Mg$_3$Ni$_2$ [R$\bar{3}$, #148] by r²SCAN => average Bader volume per Mg atom 6.9 Å³, average Bader volume per Ni atom 29.8 Å³
HfCo2Zn [P4/mmm] by r²SCAN => nearest-neighbour Co–Zn distance 2.60 Å, nearest-neighbour Hf–Co distance 2.60 Å
LiCeBr5 [C2/c] by r2SCAN+rVV10 => E(VB) − E(VB−1) 0.01 eV
Sm$_3$Ru [Pnma, #62] by r²SCAN => average partial charge on samarium by Bader partitioning 0.78 e, average partial charge on ruthenium by Bader partitioning -2.35 e
LaMgSn [Pnma, #62] by r²SCAN => La-projected spin moment magnitude from a calculation with spin-orbit coupling 0.28 μB, total spin moment (SOC included) 0.76 μB per formula unit
La$_8$IrCu$_2$ [C2/m, #12] by r²SCAN => average partial charge on lanthanum by Bader partitioning 0.73 e, average partial charge on iridium by Bader partitioning -2.44 e, average partial charge on copper by Bader partitioning -1.69 e
Mg$_2$In$_5$Bi$_4$ [P2/m, #10] by r2SCAN+rVV10 => 400–700 nm absorption cross section per volume of a sphere in water in the small-particle limit 7.6 μm²/μm³, 700–1350 nm absorption cross section per volume of a sphere in water in the small-particle limit 2.3 μm²/μm³
BiAlS [C2/m, #12] by r2SCAN+rVV10 => density of states at the Fermi energy including spin-orbit interaction 0.09 per eV per atom
Cu$_2$FeF$_6$ [P2$_1$/c, #14] by r2SCAN+U => largest on-site spin moment (sphere-integrated) 3.49 μB, total energy of the lowest non-AM ordering minus that of the lowest AM ordering -6.8 meV per magnetic atom
Sc$_3$Hf$_2$Zr [P2$_1$/m, #11] by r²SCAN => 3d orbital population per Sc atom (occupied states) 1.8, centre of gravity of the occupied Sc 3d states with respect to the Fermi energy -0.94 eV, 5d orbital population per Hf atom (occupied states) 3.1, centre of gravity of the occupied Hf 5d states with respect to the Fermi energy -1.18 eV, 4d orbital population per Zr atom (occupied states) 3.2, centre of gravity of the occupied Zr 4d states with respect to the Fermi energy -1.18 eV
Cs$_2$MgTiS$_4$ [Fddd, #70] by r2SCAN+rVV10 shifted to the HSE06 gap => direct absorption onset at α = 1 μm⁻¹ 3.63 eV, computed excess of the optical onset over the energy gap 0.34 eV, direct absorption onset at α = 10 μm⁻¹ 3.78 eV, α$_{dir}$(589 nm) 0.00 per μm, photovoltaic efficiency limit of a 0.5 μm film from direct optical transitions 1.1 %
K$_2$PS$_5$ [P$\bar{1}$, #2] by r2SCAN+rVV10 => hull distance 0.0 meV atom⁻¹, cohesive energy E$_c$ 3.45 eV atom⁻¹, density 2.13 g/cc
CeMnGe [P4/nmm, #129] by r²SCAN => logarithmic derivative of the magnetic moment with respect to volume 0.51, K 62.9 GPa
Y$_2$Ni$_{12}$Si$_7$ [P$\bar{6}$, #174] by r²SCAN => width of the hyperbolic region 0.00 eV, average imaginary part of the interband relative permittivity (800–2500 nm) 46
Sr4RhPd [C2/c] by r²SCAN => product of resistivity and electron mean free path along the least favourable axis 49.5 ×10⁻¹⁶ Ω m²
Ni2RhS4 [Imma] by r²SCAN => net magnetization 0.029 T, electron spin polarisation at ε$_F$ 4 %